formula; symmetry; measured; theory; remark; result
Th2Tl; I4/mcm; -; r²SCAN; -; B0 70 GPa
Ba2ZnN2(001) covered by Si(100); -; -; r2SCAN+rVV10 with HSE06 band edges; -; "hole barrier from the film into the substrate -0.0220 eV; electron barrier from the substrate into the film -0.0900 eV"
InOCl/MgAl2S4 bilayer; -; -; r2SCAN+rVV10 with HSE06 band edges; this method failed a lab check: barrier for holes; hole barrier from the bottom layer into the top layer 2.81 eV
chalcopyrite CdSnP2; I-42d; band gap = 1.17 eV (chalcopyrite, direct, lowest interband transition A), band gap = 1.17 eV (chalcopyrite, 298 K, direct); HSE; -; "calculated lowest direct bandgap 1.14 eV; calculated fundamental gap including spin–orbit effects 1.13 eV"
Fm-3m Al(111) on Fm-3m KI(110), fit 3; -; -; r2SCAN+rVV10; this method failed a lab check: work of separation; separation work 0.285 J m-2
TiN(001)/NbC(001) stack; -; -; r2SCAN+rVV10; -; "ideal work of separation (W_sep) 1.29 J m-2; metal–substrate work of adhesion Wa (not exceeding 2σ_metal) 1.29 J m-2; angle of contact 106 °; equilibrium interfacial distance d0 2.48 Å"
Pmn21 Cu2MgSiS4(010) on I-42m Cu2CdSiTe4(103); -; -; r2SCAN+rVV10 with HSE06 band edges; -; "hole barrier from the film into the substrate -1.04 eV; electron barrier from the substrate into the film 0.929 eV"
Ta3N5(001)/TiO2(101) (I4_1/amd) interface; -; -; r2SCAN+rVV10; -; "separation work 1.71 J m-2; shortest interatomic distance across the interface 2.06 Å; interface dipole -1.02 eV"
P63/m Si3N4(0001) on R-3m NaLuS2(0001); -; -; r2SCAN+rVV10; -; "separation work 1.11 J m-2; shortest interatomic distance across the interface 2.25 Å; interface dipole 4.19 eV"
Hf5Te4(110)/Au(111) interface; -; -; r2SCAN+rVV10; -; "separation work 1.55 J m-2; shortest interatomic distance across the interface 2.82 Å; contact potential -1.74 eV"
PtS2/Mo0.5W0.5S2 bilayer; -; -; r2SCAN+rVV10; -; "interface binding energy 16.1 meV/Å²; interlayer distance d 3.40 Å; interface dipole 0.0124 eV"
Ni(110)/Cu2CdSiTe4(110) interface; -; -; r2SCAN+rVV10; this method failed a lab check: work of separation; separation work 2.52 J m-2
SrGeO3(10-1)/AlF3(01-12) interface; -; -; r2SCAN+rVV10; -; "separation work 1.10 J m-2; shortest interatomic distance across the interface 1.78 Å; interface dipole -1.71 eV"
Fm-3m Pt(111) on Fd-3m C(111), fit 4; -; Pt on C (diamond): Schottky barrier for holes = 2 eV (film, boron-doped, oxidised surface); r2SCAN+rVV10 with HSE06 band edges; this method failed a lab check: a barrier's change between two metals on one substrate; "n-type SBH 4.20 eV; p-type SBH 1.10 eV"
Bi(0001)/N-terminated MoN(11−20) stack; -; -; r2SCAN+rVV10; -; "ideal work of separation (W_sep) 0.470 J m-2; equilibrium interfacial distance d0 2.26 Å"
W5Si3(100) contact on CaO(100); -; -; r2SCAN+rVV10 with HSE06 band edges; this method failed a lab check: a barrier's change between two metals on one substrate; "n-type SBH 1.98 eV; p-type SBH 3.33 eV"